- Mo2Mn3Si (#166): r²SCAN+rVV10 mean atomic volume 12.6 Å^3/atom
- Be4IrGa (#216): LDA mean atomic volume 9.3 Å^3/atom